Cd4Hg2S3TeSe2 in Cm (-2.4% biaxial strain in the (001) plane) was studied in HSE06 hybrid DFT, where its calculated VBM–CBM gap equals 0.63 eV. Be₄Te₃Se in Amm2, no. 38 was studied in BEEF-vdW, where its calculated VBM–CBM gap equals 2.06 eV.